(0001) hcp elemental ruthenium surface (P6₃/mmc), slab thickness = 17.2 Å
functional: PBE
surface energy: 2.65 J/m2